Simulation summary

Within PBE0@PBE, hexagonal Rb3Sb is found to have a calculated direct gap Eg,dir of 1.422 eV. Experiment gives Rb3Sb (β, Fm-3m) a band gap of 1.0 eV.
α-MgCl2 (+1% equibiaxial strain in (0001)) was studied in HSE06@PBE, where its calculated direct gap Eg,dir equals 6.813 eV. In the lab, unstrained MgCl2 (R-3m) shows a band gap of 9.2 eV.